{"formula": "tetragonal MgAc2O4 (magnesium actinium oxide)", "sg": "I4/mmm", "xc": "r2SCAN meta-GGA", "formation energy [eV/atom]": -3.41}
{"formula": "orthorhombic intermetallic Hf6Mo2WPd3", "sg": "Cmmm", "xc": "DFT (PBEsol)", "remark": "doubtful: it relaxed to a cell whose proportions differ from the given one's by over 8%", "bulk modulus [GPa]": 171}
{"formula": "CuGa2AsS2", "sg": "I-4m2", "case": "+2% uniaxial strain along [100]", "xc": "DFT (PBEsol)", "remark": "without LO-TO splitting", "highest zone-center phonon frequency [cm-1]": 338}
{"formula": "Zr4CoAg", "sg": "P4/mmm", "xc": "r2SCAN meta-GGA", "net magnetic moment [μB/atom]": 0.19}
{"formula": "orthorhombic MoGaB4 (molybdenum gallium boride)", "sg": "Immm", "xc": "DFT (PBEsol)", "lowest optical phonon at the zone centre (negative if imaginary) [cm⁻¹]": 49.97, "electron-phonon coupling constant λ": 0.888, "electrons' mean free path at 300 K [nm]": 3.373}
{"formula": "CaAg2Se2", "sg": "P-3m1", "xc": "r2SCAN meta-GGA", "lowest optical phonon at the zone centre (negative if imaginary) [cm⁻¹]": 66.62}
{"formula": "β-Ga2O3", "sg": "C2/m", "case": "+1.5% biaxial strain in the (010) plane", "xc": "PET-OMAD-S (machine-learned potential)", "energy relative to the unstrained cell [meV/atom]": 5.076, "mean in-plane stress, positive in tension [GPa]": 4.990}
{"formula": "cubic MgCu3B (magnesium copper boride)", "sg": "Pm-3m", "xc": "HSE06 hybrid DFT", "density of states within about 0.2 eV of the Fermi level [states/eV per atom]": 0.219}
{"formula": "cubic intermetallic NbTiMn4", "sg": "F-43m", "case": "on the lattice of HfTiMn4", "xc": "PBEsol+DMFT", "largest lasting moment of a d shell in the paramagnet [μB]": 0.709, "largest instantaneous moment of a d shell [μB]": 2.130, "mass enhancement of the quasiparticles": 1.665}
{"formula": "Re4S5Se3", "sg": "Cm", "xc": "r²SCAN+D3(BJ)-ATM", "formation energy [eV/atom]": -0.42}
{"formula": "α-ditantalum carbide", "experiment": "formation enthalpy -47.2 kcal/mol (298 K)", "xc": "LAK", "formation energy [eV/atom]": -0.73}
{"formula": "monoclinic Ga2Al2PSb3", "sg": "Cm", "xc": "DD-r²SCANH", "calculated band gap [eV]": 1.17}
{"formula": "monoclinic MgZn3Hg2S5Se", "sg": "Cm", "xc": "r2SCAN meta-GGA", "lowest optical phonon at the zone centre (negative if imaginary) [cm⁻¹]": 16.52}
{"formula": "orthorhombic intermetallic TiTaPtAl3", "sg": "Amm2", "xc": "HSE06 hybrid DFT", "lowest optical phonon at the zone centre (negative if imaginary) [cm⁻¹]": 77.53}
{"formula": "rhombohedral LuGaB2O6", "sg": "R-3", "xc": "WC", "calculated band gap [eV]": 4.79}
{"formula": "cubic intermetallic ZrCu4Sn", "sg": "F-43m", "xc": "MACE-MPA-0 (machine-learned potential)", "remark": "doubtful: the cell is unstable against strain in DFT", "longitudinal speed of sound in a polycrystal [km/s]": 3.734, "transverse speed of sound in a polycrystal [km/s]": 1.333, "elastic Debye temperature [K]": 182.9}